Simulation summary

## H2O impurity (one molecule, intact or as two OH) in underdense amorphous InGaZnO<sub>4</sub> (5.53 g/cm³), mean across sites adjacent to voids
HSE06 results
remark: a learned potential made the glass; not checked against measurements, and a related check on crystals missed
E(2 OH) − E(intact molecule): -0.36 eV